First-principles data

At the DFT-r2SCAN level, Nb7Fe3B8 (P6/mmm) shows an average interband ε₂ between 800 and 2500 nm of 43.
At the DFT-r2SCAN level, Ni4TiS4 (I-42m) shows a bare plasma frequency ω_pl of 2.02 eV, a root-mean-square Fermi velocity of 1.85 ×10⁵ m/s, a bulk resistivity × electron mean free path of 25.4 ×10⁻¹⁶ Ω m², a lowest free-carrier plasma energy of 1.87 eV, a largest intraband plasma frequency of 2.09 eV and a ρλ product along the best axis of 23.5 ×10⁻¹⁶ Ω m².
According to DFT-r2SCAN, tetragonal Co₂CsP₂ (I4/mmm) has an interband part of Im ε(ω) at a photon energy of 0.5 eV of 9.2, an interband part of Im ε(ω) at a photon energy of 0.75 eV of 7.6, an interband part of Im ε(ω) at a photon energy of 1 eV of 7.6, an interband part of Im ε(ω) at a photon energy of 1.25 eV of 6.3, an interband part of Im ε(ω) at a photon energy of 1.5 eV of 8.2 and an interband part of Im ε(ω) at a photon energy of 2 eV of 18.
At the DFT-r2SCAN level, Sc8Si3Te4Se (R-3m) shows a N(E_F) with SOC of 0.33 per eV per atom.
At the DFT-r2SCAN level, NbVFe4 (F-43m) shows an atomic volume of 13.0 Å3/atom.
At the DFT-r2SCAN level, Li5CoH8 (Cmmm) shows an electron effective mass m* of 1.00 m₀.
According to DFT-r2SCAN, triclinic FO₄RbS (P-1) has a hole effective mass at 19° from the a axis of 8.5 m₀ and a m*_h (∥ [1−11]) of 12 m₀.
According to DFT-r2SCAN, orthorhombic Ag₅Ba₂Pt₅ (Pmmm) has a free-carrier plasma energy without interband screening of 3.87 eV, a minimum principal-axis bare plasma energy ħω_p,min of 3.46 eV, a first (lowest) plasmon energy of 23.20 eV, a total solar absorptance of an opaque surface of 46 %, a visible transmittance T_vis at a film thickness of 10 nm of 22 % and a width of the energy range where the principal components of Re ε differ in sign of 0.00 eV.